First-principles data

r2SCAN meta-GGA gives an O atom (bonded to 1 In, 1 Ga and 1 Zn; 2.76 Å from the defect) at an O vacancy (charge 0; the missing O was bonded to 2 In, 1 Ga and 1 Zn; nearest metals Ga at 1.4 Å, Zn at 1.6 Å, In at 2.5 Å, In at 2.9 Å and Ga at 3.1 Å) in low-density non-crystalline InGaZnO4 (mass density 5.53 g/cm³) (remark: not checked against measurements; a learned potential made the glass; with the core hole its sign may differ) an initial-state chemical shift of the O 1s binding energy from its mean in the defect-free film of -0.12 eV and a defect-induced initial-state shift in the O 1s binding energy of the same atom of 0.03 eV.